## barium indate (Ima2, orthorhombic), Zn_In center (6-fold site), on 1 of 8 sublattice sites
PBE0 results
remark: doubtful
net spin moment of the cell: 0.500 μB
largest spin moment on one atom: 0.116 μB

## WRh5 intermetallic (Amm2, orthorhombic)
PET-MAD-S 1.6 (machine-learned potential) results
lowest optical phonon at the zone centre (negative if imaginary): 88.18 cm⁻¹

## tantalum vanadium gallium carbide (TaV3Ga2C2) (P3m1, trigonal), (11-20) surface plane, 7.4 Å thick
vdW-DF2 results
work function: 4.27 eV

## LaPtPdIn intermetallic (P-6m2, hexagonal), (11-20) surface plane, 11.5 Å thick
SCAN+rVV10 results
remark: doubtful
density of states within about 0.2 eV of the Fermi level: 0.471 states/eV per atom

## MoPt2 (Immm), (110) surface, 11.3 Å film
DFT-HSE06 results
remark: doubtful: it includes the strain energy of another functional's geometry
surface energy: 2.29 J/m2

## Hf2SSe3 (Pmn21, orthorhombic), sheet, 3 monolayers
HSE06+D3 results
mean electron effective mass: 0.36 m_e

## copper chromium selenide (Cu2CrSe4) (I-42m, tetragonal)
HISS results
calculated smallest direct gap: 1.204 eV

## Hf4C2SbAs (P-6m2, hexagonal), (11-20) surface plane, 8.4 Å thick
DFT-PBEsol results
calculated band gap: 0.00 eV

## alpha-zinc phosphide, W_Zn center (site 1 of 3), on 1 of 24 sublattice sites
r2SCAN+D3(BJ)-ATM+SOC results
substitution energy: 2.56 eV

## indium aluminum antimonide (In5Al3Sb8) (Pm, monoclinic), V_Sb[0] center (site 8 of 8), supercell size: 32 atoms
DFT-HSE06 results
calculated gap between filled and empty levels: 0.000 eV

## BaPtZn intermetallic (P-6m2, hexagonal), (11-20) surface plane, 13.2 Å thick
r2SCAN+SOC results
surface energy: 0.75 J/m2

## tantalum nickel germanide (Ta2Ni3Ge) (P63/mmc, hexagonal)
HSE12 results
density of states within about 0.4 eV of the Fermi level: 0.785 states/eV per atom